DFT results

Q: What does r²SCAN give for an O atom (bonded to 1 In, 2 Ga and 1 Zn; 3.51 Å from the defect) at an O vacancy (charge 0; the missing O was bonded to 2 In and 1 Ga; nearest metals In at 1.5 Å, Ga at 1.7 Å, In at 2.5 Å, Zn at 3.2 Å and In at 3.5 Å) in low-density amorphous InGaZnO₄ (5.53 g/cm³) (remark: not checked against measurements; a learned potential made the glass; with the core hole its sign may differ)?
A: The ΔEB(O 1s, initial state) with respect to the pristine-film O average is 0.43 eV and the initial-state O 1s core-level shift (CLS) from the same atom's binding energy in the pristine structure is 0.07 eV.